1. Ca59Zr20Ti16P5 glass: DFT (r2SCAN) (remark: a learned potential made the glass; the alloy has partly unmixed; this method failed its lab check) κe + κph at 300 K 4.97 W/(m K), κel(300 K) 4.57 W/(m K), κph at 300 K 0.40 W/(m K)
2. amorphous W74B26: DFT (r2SCAN) (remark: a learned potential made the glass; this method failed its lab check) κe + κph at 300 K 5.23 W/(m K), κel(300 K) 4.67 W/(m K), κph at 300 K 0.56 W/(m K)
3. amorphous W64N36: DFT (r2SCAN) (remark: a learned potential made the glass; this method failed its lab check) κe + κph at 300 K 3.71 W/(m K), κel(300 K) 3.18 W/(m K), κph at 300 K 0.53 W/(m K)
4. Zr50Nb29Ta21 glass: DFT (r2SCAN) (remark: a learned potential made the glass; some cells are partly ordered; this method failed its lab check) κe + κph at 300 K 6.26 W/(m K), κel(300 K) 5.70 W/(m K), κph at 300 K 0.57 W/(m K)